First-principles data

With r²SCAN, we obtain for W3P [I-42m] a density of 16.59 g/cc, an average nearest-neighbor distance ⟨d_NN⟩ of 2.463 Å, an a of 9.833 Å, a c lattice constant of 4.825 Å and a mean first-shell distance ⟨R⟩ for the W site of 2.856 Å. When it is measured, a = 9.858, c = 4.8 Å (α-V3S type).
Calculations on CdZn₅Te₆ [C222] with LDA yield a density of 6.651 g/cc, an average nearest-neighbor distance ⟨d_NN⟩ of 2.646 Å, an a of 4.215 Å, a lattice parameter b of 7.437 Å, a c lattice constant of 19.19 Å and a mean first-shell distance ⟨R⟩ for the Zn site of 2.637 Å.
Calculations on B₂NAs [P3m1] with GGA-PBE yield a density of 4.630 g/cc, an average nearest-neighbor distance ⟨d_NN⟩ of 1.733 Å, an a of 3.016 Å, a c lattice constant of 5.034 Å and a mean distance d_avg of the 4 nearest atoms from the As site of 1.981 Å.
Calculations on HfMoS₅ [Pm] (at 2.5 gigapascals) with GGA-PBE yield a density of 4.379 g/cc, an average nearest-neighbor distance ⟨d_NN⟩ of 2.322 Å and a mean first-shell distance ⟨R⟩ for the S site of 2.429 Å.